1. CdBa2O3 (space group P-3m1): r²SCAN (remark: doubtful: two programs disagree under PBEsol) formation energy -2.22 eV atom⁻¹
2. Co4NbTa3Ge4 (space group P-43m), +1% uniaxial deformation along [110], cell otherwise fixed: HSE12 calculated lowest direct bandgap 2.118 eV, E(ε) − E(0) 1.743 meV/atom, stress along the uniaxial loading direction (positive for tension) 3.719 GPa
3. W3Cr5 (space group P4/mmm): r²SCAN (remark: without LO-TO splitting) maximum zone-center phonon frequency (no LO-TO splitting) 343 cm⁻¹
4. KMg4SbBi2 (space group P4/mmm), +0.8% [001] uniaxial strain: HSE min. optical phonon freq. at Γ (imag. as negative) 41.83 cm⁻¹